Simulation summary

Calculations on BaPtBr<sub>6</sub> (F-43m) with r2SCAN+rVV10 yield a cell volume per atom of 32.1 Å³/atom.
With r²SCAN, we obtain for ordered Ga<sub>0.5</sub>Al<sub>0.5</sub>N (P3m1) a cell volume per atom of 10.9 Å³/atom.
Calculations on Na<sub>2</sub>ThP<sub>2</sub> (P-3m1) with r²SCAN yield a cell volume per atom of 24.6 Å³/atom.
Calculations on NaCa<sub>2</sub>AlSi<sub>2</sub> (Ibam) with r2SCAN+rVV10 yield a cell volume per atom of 23.1 Å³/atom.